Calculated properties

r2SCAN+rVV10 gives a free-standing (001) film of 3 cation layers cut from β (C2/m) Ga2O3 (indexed on a 12.2 × 3.0 × 5.8 Å cell, bare) (remark: not checked against measurements; it may have no barrier to the lower form; only metastable) a diagonal component of the surface stress tensor along the 3.04 Å cell edge (tension positive) of -0.80 N/m, a surface stress τ transverse to the 3.04 Å unit-cell edge (τ > 0 tensile) of 2.68 N/m and an absolute shear surface stress along the 3.04 Å lattice vector of 0.02 N/m.
HSE06 gives oxygen vacancy with incorporated nitrogen near the interface between amorphous Al2O3 and the amorphous InGaZnO4 beneath it (at a depth of 1.6 Å in amorphous InGaZnO4 from interface 2) (remark: one site in one model; a metastable level; this method missed its lab check) a defect level (+1/0) above E_V of a-InGaZnO4 of 1.60 eV and a defect level (0/-1) above E_V of a-InGaZnO4 of 1.61 eV.
rev-vdW-DF2 gives PdAl (201) (space group #198) (outer planes as cut: Pd/Al/Al/Al at depths of 0.0/0.2/0.5/0.9 Å) (remark: not checked against measurements) a surface energy (at mid-range chemical potentials) of 1.88 J/m^2, a surface energy (Al-poor limit) of 2.02 J/m^2 and a surface energy (Al-rich limit) of 1.74 J/m^2.
r²SCAN gives the Σ33(225)[1-10] symmetric tilt GB in fcc Al (remark: a lower structure may exist; may depend on the cell's size) a radius of the largest sphere that contains no nucleus of 2.14 angstrom.
r²SCAN gives an O atom (bonded to 2 Ga and 1 Zn; 2.60 Å from the defect) at an O vacancy (charge 0; the missing O was bonded to 2 In and 1 Ga; nearest metals In at 2.0 Å, In at 2.4 Å, Ga at 2.6 Å, Zn at 3.1 Å and In at 3.8 Å) in amorphous In-Ga-Zn-O (In:Ga:Zn = 1:1:2) (remark: such values missed their lab check; a learned potential made the glass) a ¹⁷O quadrupole coupling constant (C_Q) of 5.16 MHz and an asymmetry parameter η of the electric field gradient tensor of 0.41.
PBE0-D3(BJ)//ωB97X-D3(BJ) gives gaseous SiEtF2 (name: ethyldifluorosilicon) (remark: not checked against measurements) a vertical IE of 8.74 eV, an adiabatic ionization potential of 7.57 eV, a vertical EA of 0.82 eV and an anion VDE of 2.04 eV.
binary-encounter-Bethe (BEB) theory on Hartree-Fock orbitals with an ωB97M-V threshold predicts that gaseous SiH(OMe)3 (name: trimethoxysilane) (remark: not checked against measurements) has a σ_max (total electron-impact ionization) of 15.5 Å² and an incident electron energy at maximum ionization cross section of 84 eV.
scalar-relativistic MP2 predicts that a free pair of neutral neon and potassium atoms (lowest electronic state found, relative to the separated-atom limit) (remark: not checked against measurements) has a pair interaction energy at an interatomic distance of 1.5 Å of 8.464 eV, a pair interaction energy at an interatomic distance of 1.6 Å of 5.695 eV, a pair interaction energy at an interatomic distance of 1.8 Å of 2.542 eV, a pair interaction energy at an interatomic distance of 2 Å of 1.140 eV, a pair interaction energy at an interatomic distance of 2.2 Å of 0.533 eV and a pair interaction energy at an interatomic distance of 2.4 Å of 0.273 eV.